| compound | space group | case | theory | remark | result |
|---|---|---|---|---|---|
| Cs2TeO2F4 | C2/m | (010) surface, 9.4 Å film | SevenNet-l3i5 (machine-learned potential) | - | surface energy σ 0.2 J m⁻² |
| As₂Se₅ | Fdd2 | point defect I_{Se} (next to 1 As and 1 Se), on 1 of 20 sublattice sites | PBEsol+D3 | doubtful: it includes the strain energy of another functional's geometry | ΔE_sub -0.1 eV |
| NaLi₂Sb | Fm3̄m | point defect V_{Sb} (q = 0), 32 atoms per supercell, pure elements as reference | PBEsol | - | formation enthalpy 3.7 eV |
| ordered InP₀.₅As₀.₅(010) slab | Pmc2₁ | 7.3 Å slab | optB86b-vdW | - | ionization potential 5.0 eV |